Calculated properties

Bi_3 cluster on the clean GaN(101̄0) surface, unreacted adsorbed state; r2SCAN+rVV10 (remark: this method missed its lab check); heaped or upright form energy, taken relative to the flat-lying form: 1.23 eV
isolated Mg adatom at a close-packed step edge of Nb(110); transition-state theory on r2SCAN+rVV10 with PBEsol's prefactor (remark: this method missed its lab check on barriers; the slab's magnetism may be an artefact; only a scale, as the barrier is under 3 kT); periphery-diffusion hopping rate per path along the foot of the step at 250 °C: 1.2e+11 s⁻¹; periphery-diffusion hopping rate per path along the foot of the step at 400 °C: 2.4e+11 s⁻¹
amorphous Si₄₆N₃₂C₂₆H₂₈ (SiCN:H, [H] = 21 at.%), reaction Si-C + H2 → Si-H + H-C of one molecule with one Si-C bond, for one 2.09 Å Si–C bond selected for low transition-state energy, attacked Si coordinated by 2 N and 2 C, leaving C by 1 H and 3 Si, at 101°, 111° and 129° to the breaking bond; r2SCAN+rVV10 (remark: this method missed its lab check on reaction energies; the glass is a bond-switching model; this glass's gap and easiest reactions may be those of defects); ΔG_rxn (25 °C, each gas at 1 bar): 0.09 eV; ΔG_rxn (400 °C, each gas at 1 bar): 0.61 eV; ΔG_rxn (900 °C, each gas at 1 bar): 1.32 eV
amorphous SiO₂ surface with 4.1 fluorine atoms per square nanometer, etch step (*O)SiF3 + CH3F(g) → *OCH3 + SiF4(g) (CH3F breaking the last Si-O back bond; once the site has reacted with 2 HF), Si site with initial Si-F bond lengths of 1.56, 1.57 and 1.57 Å and Si-O of 1.60 Å, cleavage of the 1.60 Å bond, 1.45 nm² surface cell; rev-vdW-DF2//r2SCAN+rVV10 (remark: r2SCAN+rVV10 missed its lab check on barriers; one patch of a glass that a learned potential made; one site of one small amorphous model; the surface is metastable, as it has a lower form); activation energy from the adsorbed state: 2.74 eV; transition-state energy relative to the separated reactants: 2.39 eV; E_a,rev (from adsorbed products): 2.43 eV
amorphous mixed oxide of indium, gallium and zinc in the atomic proportions 3:2:1, In atom (bonded to 5 O at 2.05 to 2.22 Å), undefected host, quenched structure no. 4; r2SCAN with semicore states (remark: such values missed their lab check, which had only other elements; a learned potential made the glass); ¹¹⁵In quadrupolar coupling constant C_Q: 252 MHz
InF₃ surface with (011̄2) orientation, reaction In(PEt3)2* + 3 F* → In vacancy + InF3(PEt3)2(g) at a top In atom (originally bonded to 6 F), 1.17 nm² surface cell; ωB97M-V//r2SCAN+rVV10 (remark: not checked against measurements; a state may be metastable; crowded by its periodic images); etch product desorption energy: 3.76 eV
the reaction SiH2I2* → SiH2I* + I* on Si-terminated NiSi2(111) precovered with 1.7 PF3 per nm², 1.15 nm² cell; r2SCAN+rVV10//rev-vdW-DF2 (remark: the same calculation in rev-vdW-DF2 missed its lab check on clean surfaces' barriers; an adsorbed state may be short-lived; only an estimate, as no saddle converged); energy barrier for the surface reaction from the adsorbed initial state: 0.21 eV; activation barrier for the back reaction starting from separately adsorbed products: 1.60 eV
HfSiO4 [I41/amd], Pb on Si's site; r2SCAN with HSE06 band edges + a polaron self-interaction correction (remark: spin-orbit coupling matters here, and is left out; the host's gap may be too narrow; the carriers probably lie mostly on the host's atoms); (0/+1) charge transition level above the VBM: 0.85 eV; donor ionization energy (0/+1): 6.40 eV
zinc-blende GaAs [F-43m], Ga on As's site next to Si on As's site, in its lowest form at each charge; DFT (r2SCAN); lowest eigenvalue of the elastic dipole tensor in charge state -1, with the Fermi level at the VBM (positive for lattice expansion): -6.5 eV; middle principal elastic dipole moment at charge -1, Fermi level at VBM (sign convention: positive expands the crystal): 5.2 eV; P_max(q = -1, E_F = E_VBM), largest eigenvalue of the elastic dipole tensor (positive = expansion): 6.1 eV
Ga dangling bond (backed by two As and one O) with added O near the interface of Al2O3 on cation-terminated In0.5Ga0.5As(001), interface 1 (cation-terminated upper (001) face of In₀.₅Ga₀.₅As under Al₂O₃), 0.4 Å into In₀.₅Ga₀.₅As; hybrid DFT (HSE06) (remark: one site in one model; one charge is only metastable; a lower structure may be missing; the passivant also bonds to other atoms; this method missed its lab check); (+1/0) charge transition level above the VBM of In₀.₅Ga₀.₅As: 1.06 eV
ferroelectric lithium niobate, Fᵢ center; G0W0 from r2SCAN + r2SCAN relaxation energies (remark: a lower state may be missing; the guest may have taken a host atom's site; the carriers may be the host's own; a charge may not be stable; the host's gap is unsure; the carriers probably lie mostly on the host's atoms; not converged with the cell's size; not checked against measurements); (+3/+4) charge transition level above the VBM: 0.46 eV
amorphous mixed oxide of indium, gallium and zinc in the atomic proportions 10:1:1, O atom (neighbours In at 2.07 Å (which has 5 O), In at 2.08 Å (5 O), In at 2.17 Å (6 O); 2.62 Å from the defect) at an O vacancy (charge 0; the missing O was bonded to 3 In and 1 Zn; nearest metals In at 2.1 Å, In at 2.1 Å, Zn at 2.6 Å, In at 2.9 Å and Zn at 3.7 Å); HSE06 on r2SCAN geometries (remark: such values missed their lab check; a learned potential made the glass; the sign means little, as η is near 1); nuclear quadrupole coupling constant C_Q of ¹⁷O: -4.16 MHz; quadrupolar asymmetry: 0.90
amorphous mixed oxide of indium, gallium and zinc in the atomic proportions 1:1:4, O atom (bonded to 1 In, 1 Ga and 2 Zn; 2.32 Å from the defect) at an O vacancy holding one H (charge -1; as H on metal; the missing O was bonded to 2 Ga and 2 Zn; nearest metals Zn at 1.3 Å, Ga at 1.9 Å, Ga at 2.4 Å, Zn at 2.5 Å and Zn at 2.9 Å); LAK on r2SCAN geometries (remark: such values missed their lab check; a learned potential made the glass; metals trap two of the electrons, and in HSE06 such forms are almost never as stable as charge +1); nuclear quadrupole coupling constant C_Q of ¹⁷O: -2.00 MHz
initially bare amorphous HfO2, then modified (added HF: 15.1 per nm²), recoil ejection of HfF3 from the surface, kick along the outward normal to the group HfF3 as a whole, which has 3 Hf-F bonds to the surface and whose Hf lies 1.54 Å below the highest atom, 1.19 nm² cell at 0 K, one trajectory after a recoil of 14.88 eV; r2SCAN molecular dynamics (remark: may be off, as the trajectory didn't conserve energy well; a learned potential made the glass); potential energy gain after 14.8 fs: 1.21 eV; potential energy gain after 31.3 fs: 2.93 eV; potential energy gain after 47.8 fs: 4.04 eV; potential energy gain after 67.3 fs: 4.87 eV; potential energy gain after 88.3 fs: 4.94 eV; potential energy gain after 110.8 fs: 5.58 eV
amorphous InGaO_x (In/Ga = 2/1), O atom (bonded to 3 Ga; 2.67 Å from the defect) at an O vacancy holding two H (charge 0; as two H on metals; the missing O was bonded to 2 In and 2 Ga; nearest metals Ga at 2.0 Å, Ga at 2.0 Å, In at 2.6 Å, In at 2.6 Å and Ga at 3.5 Å); LAK on r2SCAN geometries (remark: such values missed their lab check; a learned potential made the glass); nuclear quadrupole coupling constant C_Q of ¹⁷O: 5.03 MHz
bimolecular gas-phase insertion step GeH₂ + MoOCl₄ → MoO(GeH₂Cl)Cl₃; ωB97M-V//ωB97X-D3(BJ) (remark: this method missed its lab check on transition metals' reaction enthalpies); heat of reaction ΔH at 298 K: -222.2 kJ mol⁻¹; Gibbs free energy change for the reaction at 100 °C and 1 bar: -168.0 kJ mol⁻¹; Gibbs free energy change for the reaction at 200 °C and 1 bar: -152.9 kJ mol⁻¹; Gibbs free energy change for the reaction at 300 °C and 1 bar: -137.7 kJ mol⁻¹; Gibbs free energy change for the reaction at 400 °C and 1 bar: -122.7 kJ mol⁻¹
the reaction N2H4* → 2 NH2* on Ir(211) precovered with 1.6 (MeCp) per nm², 1.82 nm² cell; RPBE//rev-vdW-DF2 (remark: any barrier to entering the layer is left out); TS energy vs. gas-phase reactant: -0.62 eV
boron interstitial in amorphous Zr₄₁Si₁₁N₄₈, largest interstitial voids as initial sites, relaxed, arithmetic mean over sites; DFT (r2SCAN) (remark: this method missed its lab check; a learned potential made the glass; single hops understate the barrier to diffusion); lowest barrier for a single hop: 1.06 eV; saddle-point solution energy of the lowest-barrier hop vs. bulk B: 1.57 eV
SiH₂Cl adsorbate on the Si termination of Mo₃Si(110) with an existing CO adlayer (3.0 CO nm⁻²), surface cell area 1.35 nm²; optB88-vdW//rev-vdW-DF2 (remark: the same calculation in rev-vdW-DF2 missed its lab check on clean surfaces); ΔE_f (vs. SiH₄(g), HCl(g), H₂(g)): -1.94 eV; change in adsorption energy relative to the clean surface (positive = weaker binding): -0.01 eV
Si₄O₅N₂ film on the Si(001) substrate, Si atom (bonded to 1 O at 1.61 Å, 2 N at 1.74 to 1.76 Å and 1 Cl at 2.04 Å; bonded to the added Cl; 1.8 Å into the amorphous Si4O5N2 from the interface) at a Si dangling bond (backed by two N and one O) with added Cl (charge 0; 2.3 Å into the amorphous Si4O5N2 from the interface) in a stack; hybrid DFT (HSE06) (remark: one small model of the interface); ground-state IAO charge of Si: 1.49 e
V2AlC [P63/mmc], MAX-phase structure, in tension along [2-1-10], other stresses relaxed; RPBE; Cauchy stress at 1% tensile strain: 2.80 GPa; Cauchy stress at 2.5% tensile strain: 6.70 GPa; Cauchy stress at 5% tensile strain: 12.5 GPa; Cauchy stress at 7.5% tensile strain: 17.3 GPa; Cauchy stress at 10% tensile strain: 21.2 GPa; Cauchy stress at 12.5% tensile strain: 24.2 GPa
W substituting for Sc at the coincidence interface of Al3Sc(111) with Ru(0001), most stable site, one solute atom per 0.87 nm², matched at 3:13 surface cells, rotated by 16.1°, Ru strained by 2.7% and 2.7%; DFT (r2SCAN) (remark: an idealized interface, with no sites tried inside the Ru); nearest Al neighbour distance from the W solute: 2.66 Å; nearest Ru neighbour distance from the W solute: 2.89 Å; QTAIM charge of the W solute: -2.54 e; Voronoi volume of the W solute: 15.4 Å3
one B atom on free-standing monolayer h-BN, six-atom hole of one ring; HSE06-D3(BJ) on r2SCAN+rVV10 geometries (remark: barely checked against measurements); atomic binding energy at the strongest binding site (free-atom reference, exothermic positive): 6.67 eV; ΔE vs a pristine-sheet adatom (deepest site): -6.08 eV
zinc oxide (ZnO), Na_Zn–Ga_Zn center, charge 0, C1 symmetry, further mode above the host's phonon bands: the highest of 2 calculated, largest on an O with 1 Ga and 3 Zn as neighbours; DFT (r2SCAN) (remark: the defect has a further local mode, which wasn't calculated); harmonic vibrational frequency: 615 cm^-1